First-principles data

Within DFT (r2SCAN), Hf3TiN5 in Cm is found to have a volume of 12.2 Å³ per atom.